First-principles data

SevenNet-0 (machine-learned potential) predicts that YCuPb (space group P63/mmc, hexagonal) has an elastic constant C44 of 22.82 GPa, a Poisson's ratio (Hill average) of 0.367, a longitudinal speed of sound in a polycrystal of 3.249 km/s, a transverse speed of sound in a polycrystal of 1.488 km/s and an elastic Debye temperature of 176.1 K.
r2SCAN+D3(BJ) gives C10H24P2O4 (space group C2/m, monoclinic) (+1% uniaxial strain along [001]) a mean electron mass of 1.91 m_e.
DFT-PBEsol gives CrSbF6 (space group R-3, rhombohedral) a largest spin moment on one atom of 2.709 μB.
PET-OMat-S (machine-learned potential) predicts that ordered Mg1.5Hg0.5Au (space group P4/mmm, tetragonal) has an elastic constant C44 of 35.20 GPa, a Poisson's ratio (Hill average) of 0.347, a longitudinal speed of sound in a polycrystal of 2.992 km/s, a transverse speed of sound in a polycrystal of 1.450 km/s and an elastic Debye temperature of 181.4 K.